Calculated properties

HSE06 predicts that hexagonal Mn<sub>5</sub>Ge in No. 189 has a theoretical band gap of 0.00 eV. LDA predicts that monoclinic AgSnZnMnSe<sub>4</sub> in No. 5 (parallel spin configuration) has a theoretical band gap of 0.00 eV. PBEsol gives monoclinic Ta<sub>2</sub>CoMo<sub>6</sub> in No. 12 a theoretical band gap of 0.00 eV. GW (G0W0 from PBE) gives tetragonal TiRh (under +4.5% shear between [100] and [001]) a theoretical band gap of 0.00 eV. In the lab, unstrained TiRh (phase not stated) shows a band gap of 0 eV (a metal, no gap).